The (111) surface of PrIn2Sn (P4/mmm) was studied in r2SCAN meta-GGA, where its work function equals 3.86 eV. A (10-11)-oriented surface of Th5Tc3 (P63/mcm, no. 193) was studied in r2SCAN+rVV10, where its work function equals 3.06 eV.